DFT results

Compound  Symmetry  Case  Functional  Result
tetragonal CdCu2S4Si  I-42m  -  PBEsol  elastic Debye temperature 333.3 K
monoclinic K3Sc3Se5Te  Cm  -  PET-OMat-S (machine-learned potential)  transverse speed of sound in a polycrystal 2.458 km/s; elastic Debye temperature 268.2 K
rhombohedral ordered ScSe0.5S0.5  R3m  -  HISS  calculated band gap 0.00 eV
rhombohedral ordered Ge0.1Sn0.9  R3m  -1.5% equibiaxial strain in (0001)  PBEsol  lowest optical phonon at the zone centre (negative if imaginary) 25.30 cm⁻¹
B2 AuMg  Pm-3m  -  LDA  density of states within about 0.2 eV of the Fermi level 0.283 states/eV per atom; mean Fermi velocity 13.41 10⁵ m/s
orthorhombic Ni2SnTa2  Cmmm  -  r2SCAN  formation energy -0.13 eV per atom
monoclinic BiS6Sb3  Cm  -  PET-OMAD-S+D3(BJ) (machine-learned potential)  shear modulus (Hill average) 16.35 GPa; Young's modulus (Hill average) 43.73 GPa; Poisson's ratio (Hill average) 0.338
NbRh2  Fd-3m  -  LDA (VWN)+SOC  calculated band gap 0.00 eV
cubic Cu2MgTi  Fm-3m  -  r2SCAN  density of states within about 0.2 eV of the Fermi level 0.547 states/eV per atom; mean Fermi velocity 4.136 10⁵ m/s; shear modulus (Hill average) 58.93 GPa; Young's modulus (Hill average) 150.8 GPa; elastic constant C11 158.6 GPa; elastic constant C12 91.27 GPa
tetragonal Ag2PbTe4Zn  I-4  -  SevenNet-0 (machine-learned potential)  shear modulus (Hill average) 5.06 GPa; Young's modulus (Hill average) 14.47 GPa; elastic constant C11 38.13 GPa; elastic constant C12 31.96 GPa; elastic constant C13 31.94 GPa; elastic constant C33 38.61 GPa
cubic ordered Cr3Al0.5Ga0.5N  Fm-3m  -  optB88-vdW  formation energy -0.33 eV per atom
tetragonal NNbTa  P4/nmm  -  rev-vdW-DF2  bulk modulus 263 GPa
SrPtAs2  P2/m  -  r2SCAN  volume 23.6 Å³ per atom
YRu2SiP  I4mm  on the lattice of YFe2SiP  LDA  calculated band gap 0.00 eV
rhombohedral Pb3S3SeSn  R3m  -  optB88-vdW  calculated band gap 0.22 eV
monoclinic P3S2TeY6  C2/m  shear strain of +2.25% between the [100] and [010] directions  PET-OMAD-S (machine-learned potential)  energy relative to the unstrained cell 1.856 meV/atom; shear stress 1.190 GPa